DFT results

- Y2Au4Al3 intermetallic (Cmce): r2SCAN meta-GGA interband ε2 (3 eV) 9.9, interband ε2 (5 eV) 7.5
- KPuGeSe4 (P21): r2SCAN+rVV10 field gradient Vzz (K) 0.85 ×10²¹ V/m², field gradient's asymmetry (K) 0.22, quadrupole coupling size (K) 1.24 MHz, highest NQR line (K) 0.624 MHz, field gradient Vzz (Ge) -1.76 ×10²¹ V/m², field gradient's asymmetry (Ge) 0.77
- Ba2Au7Ge (barium gold germanide) (P-4m2): r2SCAN meta-GGA quadrupole coupling size (Ge) 21.1 MHz, highest NQR line (Ge) 3.51 MHz
- Ti5Rh4In intermetallic (P4/mmm): r2SCAN meta-GGA field gradient Vzz (In) -12.8 ×10²¹ V/m², field gradient's asymmetry (In) 0.00, quadrupole coupling size (In) 239 MHz, highest NQR line (In) 39.8 MHz
- BaYAgSeS2 (Cmcm): r2SCAN+rVV10 shifted to the HSE06 gap calculated onset above band gap 0.69 eV, onset of direct absorption at 10 per μm 3.87 eV, direct absorption at 589 nm 0.00 per μm, efficiency of an ideal solar cell 0.5 μm thick by direct absorption 6.4 %
- RaSrBiAt (R3m): r2SCAN+rVV10 electron mass (in the ab plane) 0.15 m_e, electron mass (along c) 0.21 m_e
- Mn2Ru3Ga intermetallic (Cmmm): r2SCAN meta-GGA plasma frequency 3.45 eV, rms Fermi velocity 2.90 ×10⁵ m/s, resistivity times mean free path 13.2 ×10⁻¹⁶ Ω m², lowest plasma frequency 2.65 eV, highest plasma frequency 4.21 eV, resistivity times mean free path along best axis 9.95 ×10⁻¹⁶ Ω m²
- CsMgScF6 (cesium magnesium scandium fluoride) (Imma): r2SCAN meta-GGA nearest neighbours (Mg–F) 1.94 Å, nearest neighbours (Sc–F) 1.99 Å, nearest neighbours (Cs–F) 3.07 Å
- CoSO4 (I-4): r2SCAN+U mean spins with what they induce (Co) 3 μB
- KSr4(BO3)3 (Ama2): r2SCAN shifted to the HSE06 gap onset of direct absorption at 1 per μm 6.80 eV, calculated onset above band gap 0.80 eV, onset of direct absorption at 10 per μm 7.72 eV, direct absorption at 589 nm 0.00 per μm, efficiency of an ideal solar cell 0.5 μm thick by direct absorption 0.0 %
- BaCu2In3 intermetallic (P6/mmm): r2SCAN meta-GGA plasma frequency 5.33 eV, rms Fermi velocity 8.37 ×10⁵ m/s, resistivity times mean free path 15.1 ×10⁻¹⁶ Ω m², lowest plasma frequency 5.22 eV, highest plasma frequency 5.55 eV, resistivity times mean free path along best axis 13.8 ×10⁻¹⁶ Ω m²
- C8H12Br4 (P21/c): r2SCAN+rVV10 elastic constant (C11) 16.3 GPa, elastic constant (C12) 11.9 GPa, elastic constant (C13) 7.8 GPa, elastic constant (C22) 13.8 GPa, elastic constant (C23) 7.0 GPa, elastic constant (C33) 35.6 GPa
- KCdRhF6 (potassium cadmium rhodium fluoride) (Imma): HSE06 hybrid DFT calculated band gap 3.44 eV
- Y4CuSe3 (yttrium copper selenide) (Cmmm): r2SCAN meta-GGA mean Bader charge (Y) 1.69 e, mean Bader charge (Cu) -2.05 e, mean Bader charge (Se) -1.57 e
- Li4AlCr3O8 (P2/m): r2SCAN+U volume 8.6 Å³/atom
- TiTaMo6 intermetallic (P4/mmm): r2SCAN meta-GGA states at the Fermi level per eV per atom of its element (Ti 3d) 0.52, states at the Fermi level per eV per atom of its element (Ta 5d) 0.29, states at the Fermi level per eV per atom of its element (Mo 4d) 0.47